Calculated properties

| Compound | Symmetry | System | Theory | Result |
|---|---|---|---|---|
| GaAl5N6 | P3m1, no. 156 | - | DD-RSH-CAM | theoretical smallest direct gap 5.281 eV |
| Y6In2GaP3 | C2/m, no. 12 | +0.5% equibiaxial strain in (010) | DFT (LDA) | theoretical band gap 0.00 eV |
| cubic CsCdCl3 | Pm-3m | +4.5% biaxial strain in the (001) plane | BLYP | energy relative to the unstrained cell 18.26 meV/atom; mean in-plane stress, positive in tension 1.854 GPa |
| Y2Pt2In | Immm | - | r2SCAN+rVV10 | volume 21.7 Å³/atom |